Relaxed structures from a DFT study of the aqueous cleavage of the Si-Ge bond of Si(GeH3)(OH)2-GeH3 (a cluster model of SiGe) by OH⁻; no further explicit waters

They can include metastable forms and fragments. Learned potentials proposed many of the starting structures.

The reactants' complex (2 Ge, 9 H, 3 O and 1 Si atoms, charge -1, singlet), relaxed in B3LYP-D4 in a continuum of water:
15
pbc="F F F"
O -1.5 -1.121 1.213
Si -0.555 -0.467 -0.023
O -1.361 0.362 -1.113
Ge 1.114 0.914 1.049
Ge 0.521 -2.438 -0.888
O -1.197 2.987 -1.134
H -2.025 -0.492 1.731
H -0.71 3.227 -0.332
H 1.927 0.177 2.145
H 2.16 1.469 0.048
H 0.497 2.16 1.743
H 1.291 -3.24 0.191
H -0.474 -3.431 -1.542
H 1.56 -2.086 -1.982
H -1.249 1.979 -1.107

The products' complex (2 Ge, 9 H, 3 O and 1 Si atoms, charge -1, singlet), relaxed in B3LYP-D4 in a continuum of water:
15
pbc="F F F"
O -1.274 -1.464 -0.179
Si -1.12 0.004 -0.978
O -2.23 -0.297 -2.203
Ge 1.047 0.032 -2.019
Ge 0.678 0.27 2.891
O -1.366 1.295 -0.114
H -0.866 -1.499 0.699
H 1.554 0.205 1.63
H 2.217 0.124 -1.005
H 1.353 -1.217 -2.889
H 1.235 1.246 -2.968
H -0.467 -0.752 2.775
H 1.531 -0.07 4.127
H 0.091 1.683 3.048
H -2.384 0.438 -2.814

An intermediate (2 Ge, 9 H, 3 O and 1 Si atoms, charge -1, singlet), relaxed in B3LYP-D4 in a continuum of water:
15
pbc="F F F"
O -1.502 -1.031 -1.01
Si -0.184 -0.819 0.036
O 0.446 -2.391 -0.409
Ge 1.78 0.383 -0.705
Ge -1.332 1.505 0.518
O -0.279 -1.243 1.676
H -1.451 -1.868 -1.498
H 1.264 -2.628 0.049
H 2.101 1.621 0.176
H 1.572 0.959 -2.134
H 3.106 -0.431 -0.786
H -2.886 1.549 0.786
H -0.812 2.396 1.712
H -1.221 2.536 -0.666
H -0.603 -0.539 2.255

An intermediate (2 Ge, 9 H, 3 O and 1 Si atoms, charge -1, singlet), relaxed in B3LYP-D4 in a continuum of water:
15
pbc="F F F"
O -1.473 -1.105 -0.212
Si -0.436 -0.343 -1.249
O -0.831 -0.824 -2.773
Ge 1.817 -0.865 -0.667
Ge -0.606 1.686 2.032
O -0.696 1.28 -1.294
H -1.416 -0.826 0.724
H -0.67 -1.745 -3.027
H 2.087 -0.498 0.808
H 2.112 -2.371 -0.838
H 2.822 -0.085 -1.541
H -1.039 0.146 2.259
H 0.622 1.601 3.053
H -1.641 2.251 3.114
H -0.652 1.698 -0.39
